With DFT-r2SCAN, we obtain for CaMgNi2Ge2 (P-3m1) (remark: metallic, and in good metals electrons carry most of the heat) a bulk/shear modulus ratio of 1.68, a P-wave velocity V$_P$ of 5.27 km/s, a transverse speed of sound of 3.04 km/s, a mean acoustic wave velocity of 3.37 km/s, a Debye temperature of 391 K and an amorphous limit of the lattice thermal conductivity of 0.96 W/(m·K).
Calculations on Dy11In6Si4 (I4/mmm) with DFT-r2SCAN (remark: metallic, and in good metals electrons carry most of the heat) yield a bulk/shear modulus ratio of 1.60, a P-wave velocity V$_P$ of 4.02 km/s, a transverse speed of sound of 2.35 km/s, a mean acoustic wave velocity of 2.60 km/s, a Debye temperature of 265 K and an amorphous limit of the lattice thermal conductivity of 0.56 W/(m·K).
With r²SCAN+rVV10, we obtain for monoclinic Cd$_2$Sn$_2$Sb$_3$P (C2) a bulk/shear modulus ratio of 2.23, a P-wave velocity V$_P$ of 3.75 km/s, a transverse speed of sound of 1.98 km/s, a mean acoustic wave velocity of 2.22 km/s, a Debye temperature of 208 K and an amorphous limit of the lattice thermal conductivity of 0.43 W/(m·K).
With DFT-r2SCAN, we obtain for trigonal CaTaAsO$_6$ (P$\bar{3}$1c) a bulk/shear modulus ratio of 2.05, a P-wave velocity V$_P$ of 5.84 km/s, a transverse speed of sound of 3.17 km/s, a mean acoustic wave velocity of 3.54 km/s, a Debye temperature of 455 K and an amorphous limit of the lattice thermal conductivity of 1.3 W/(m·K).
Calculations on CuAsSe (Pnma) with DFT-r2SCAN yield a bulk/shear modulus ratio of 2.54, a P-wave velocity V$_P$ of 4.31 km/s, a transverse speed of sound of 2.19 km/s, a mean acoustic wave velocity of 2.45 km/s, a Debye temperature of 263 K and an amorphous limit of the lattice thermal conductivity of 0.63 W/(m·K).
With DFT-r2SCAN, we obtain for tetragonal MoNi$_2$Zn intermetallic (P4/mmm) (remark: metallic, and in good metals electrons carry most of the heat) a bulk/shear modulus ratio of 2.11, a P-wave velocity V$_P$ of 6.00 km/s, a transverse speed of sound of 3.23 km/s, a mean acoustic wave velocity of 3.61 km/s, a Debye temperature of 466 K and an amorphous limit of the lattice thermal conductivity of 1.3 W/(m·K).
Calculations on orthorhombic calcium thulium sulfide CaTm$_2$S$_4$ (Pnma) with DFT-r2SCAN yield a bulk/shear modulus ratio of 1.91, a P-wave velocity V$_P$ of 4.79 km/s, a transverse speed of sound of 2.66 km/s, a mean acoustic wave velocity of 2.96 km/s, a Debye temperature of 311 K and an amorphous limit of the lattice thermal conductivity of 0.70 W/(m·K).
With DFT-r2SCAN, we obtain for tetragonal zirconium rhodium platinum boride Zr$_2$Rh$_4$Pt$_2$B (I4/mmm) (remark: metallic, and in good metals electrons carry most of the heat) a bulk/shear modulus ratio of 2.54, a P-wave velocity V$_P$ of 5.39 km/s, a transverse speed of sound of 2.74 km/s, a mean acoustic wave velocity of 3.07 km/s, a Debye temperature of 374 K and an amorphous limit of the lattice thermal conductivity of 1.0 W/(m·K).
Calculations on rhombohedral barium aluminum phosphide Ba$_3$Al$_3$P$_5$ (R$\bar{3}$c) with r²SCAN+rVV10 yield a bulk/shear modulus ratio of 1.91, a P-wave velocity V$_P$ of 4.60 km/s, a transverse speed of sound of 2.55 km/s, a mean acoustic wave velocity of 2.84 km/s, a Debye temperature of 282 K and an amorphous limit of the lattice thermal conductivity of 0.60 W/(m·K).
Calculations on tetragonal YMg$_8$Pd$_4$ intermetallic (I4/mmm) with DFT-r2SCAN (remark: metallic, and in good metals electrons carry most of the heat) yield a bulk/shear modulus ratio of 2.32, a P-wave velocity V$_P$ of 4.94 km/s, a transverse speed of sound of 2.58 km/s, a mean acoustic wave velocity of 2.89 km/s, a Debye temperature of 323 K and an amorphous limit of the lattice thermal conductivity of 0.79 W/(m·K).
With DFT-r2SCAN, we obtain for tetragonal LaIn$_2$Sn intermetallic (P4/mmm) (remark: metallic, and in good metals electrons carry most of the heat) a bulk/shear modulus ratio of 2.13, a P-wave velocity V$_P$ of 3.52 km/s, a transverse speed of sound of 1.89 km/s, a mean acoustic wave velocity of 2.11 km/s, a Debye temperature of 209 K and an amorphous limit of the lattice thermal conductivity of 0.45 W/(m·K).
With DFT-r2SCAN, we obtain for tetragonal NbPd$_2$Zn intermetallic (P4/mmm) (remark: metallic, and in good metals electrons carry most of the heat) a bulk/shear modulus ratio of 2.47, a P-wave velocity V$_P$ of 5.24 km/s, a transverse speed of sound of 2.69 km/s, a mean acoustic wave velocity of 3.01 km/s, a Debye temperature of 364 K and an amorphous limit of the lattice thermal conductivity of 0.97 W/(m·K).
With DFT-r2SCAN, we obtain for tetragonal Pt$_3$CuZn$_2$ intermetallic (P4/mmm) (remark: metallic, and in good metals electrons carry most of the heat) a bulk/shear modulus ratio of 3.05, a P-wave velocity V$_P$ of 4.34 km/s, a transverse speed of sound of 2.07 km/s, a mean acoustic wave velocity of 2.33 km/s, a Debye temperature of 289 K and an amorphous limit of the lattice thermal conductivity of 0.82 W/(m·K).
Calculations on trigonal calcium scandium ruthenium oxide CaScRuO$_6$ (P$\bar{3}$1c) with DFT-r2SCAN (remark: metallic, and in good metals electrons carry most of the heat) yield a bulk/shear modulus ratio of 2.17, a P-wave velocity V$_P$ of 6.38 km/s, a transverse speed of sound of 3.41 km/s, a mean acoustic wave velocity of 3.81 km/s, a Debye temperature of 483 K and an amorphous limit of the lattice thermal conductivity of 1.3 W/(m·K).
With r²SCAN+U, we obtain for Ca3Fe6Sn2O16 (Pm) a bulk/shear modulus ratio of 2.00, a P-wave velocity V$_P$ of 7.11 km/s, a transverse speed of sound of 3.89 km/s, a mean acoustic wave velocity of 4.34 km/s, a Debye temperature of 574 K and an amorphous limit of the lattice thermal conductivity of 1.6 W/(m·K).
Calculations on monoclinic Ca$_2$MgRh$_2$In$_3$ intermetallic (Cm) with DFT-r2SCAN (remark: metallic, and in good metals electrons carry most of the heat) yield a bulk/shear modulus ratio of 2.26, a P-wave velocity V$_P$ of 4.06 km/s, a transverse speed of sound of 2.15 km/s, a mean acoustic wave velocity of 2.40 km/s, a Debye temperature of 254 K and an amorphous limit of the lattice thermal conductivity of 0.59 W/(m·K).
Calculations on orthorhombic CrBON (Pmc2$_1$) with DFT-r2SCAN yield a bulk/shear modulus ratio of 1.80, a P-wave velocity V$_P$ of 8.41 km/s, a transverse speed of sound of 4.75 km/s, a mean acoustic wave velocity of 5.28 km/s, a Debye temperature of 775 K and an amorphous limit of the lattice thermal conductivity of 2.4 W/(m·K).
With r²SCAN+rVV10, we obtain for orthorhombic La$_3$SbP$_2$ (Immm) (remark: metallic, and in good metals electrons carry most of the heat) a bulk/shear modulus ratio of 1.65, a P-wave velocity V$_P$ of 4.74 km/s, a transverse speed of sound of 2.75 km/s, a mean acoustic wave velocity of 3.05 km/s, a Debye temperature of 292 K and an amorphous limit of the lattice thermal conductivity of 0.59 W/(m·K).
With DFT-r2SCAN, we obtain for SnGeSiO6 (P312) a bulk/shear modulus ratio of 1.72, a P-wave velocity V$_P$ of 8.52 km/s, a transverse speed of sound of 4.88 km/s, a mean acoustic wave velocity of 5.42 km/s, a Debye temperature of 759 K and an amorphous limit of the lattice thermal conductivity of 2.3 W/(m·K).
With r²SCAN+rVV10, we obtain for cubic lanthanum tin nitride La$_3$SnN (Pm$\bar{3}$m) (remark: metallic, and in good metals electrons carry most of the heat) a bulk/shear modulus ratio of 1.67, a P-wave velocity V$_P$ of 4.47 km/s, a transverse speed of sound of 2.58 km/s, a mean acoustic wave velocity of 2.86 km/s, a Debye temperature of 286 K and an amorphous limit of the lattice thermal conductivity of 0.60 W/(m·K).
With r²SCAN+U, we obtain for monoclinic lithium iron ruthenium oxide Li$_4$FeRuO$_6$ (C2) a bulk/shear modulus ratio of 1.56, a P-wave velocity V$_P$ of 6.78 km/s, a transverse speed of sound of 3.98 km/s, a mean acoustic wave velocity of 4.41 km/s, a Debye temperature of 634 K and an amorphous limit of the lattice thermal conductivity of 1.9 W/(m·K).
With DFT-r2SCAN, we obtain for orthorhombic LaPt$_4$Al intermetallic (Cmmm) (remark: metallic, and in good metals electrons carry most of the heat) a bulk/shear modulus ratio of 2.97, a P-wave velocity V$_P$ of 4.18 km/s, a transverse speed of sound of 2.02 km/s, a mean acoustic wave velocity of 2.27 km/s, a Debye temperature of 256 K and an amorphous limit of the lattice thermal conductivity of 0.66 W/(m·K).
With r²SCAN+rVV10, we obtain for Ba2IrZn (R3m) (remark: metallic, and in good metals electrons carry most of the heat) a bulk/shear modulus ratio of 3.50, a P-wave velocity V$_P$ of 2.22 km/s, a transverse speed of sound of 1.01 km/s, a mean acoustic wave velocity of 1.14 km/s, a Debye temperature of 103 K and an amorphous limit of the lattice thermal conductivity of 0.22 W/(m·K).
With DFT-r2SCAN, we obtain for tetragonal sodium gold oxide Na$_3$AuO$_2$ (P4$_2$/mnm) a bulk/shear modulus ratio of 2.60, a P-wave velocity V$_P$ of 3.81 km/s, a transverse speed of sound of 1.92 km/s, a mean acoustic wave velocity of 2.15 km/s, a Debye temperature of 246 K and an amorphous limit of the lattice thermal conductivity of 0.63 W/(m·K).